Q: What does r²SCAN on HSE06 geometries give for a complex of Al-site Ca and Al-site Y in wurtzite aluminum nitride (P6<sub>3</sub>mc, No. 186) (charge +1, spin 1, about Cs symmetry, nucleus: N with 4 Al at 1.86 to 1.90 Å, 2.79 Å from the atom with the most spin, mean of 2 alike) (remark: the sign means little, as η is near 1)?
A: The ¹⁴N nuclear quadrupole coupling constant is 0.15 MHz.

Task: estimate the r²SCAN on HSE06 geometries result for a complex of a B-on-N antisite defect and N-site O in h-boron nitride (at the measured lattice, charge 0, spin 1/2, about C1 symmetry, nucleus: N with 3 B at 1.44 to 1.45 Å, 3.27 Å from the atom with the most spin, the lower in isotropic coupling's size of 2 such).
Answer: ¹⁴N nuclear quadrupole coupling constant -0.06 MHz and net unpaired spin inside the atomic Voronoi polyhedron 0.017 electrons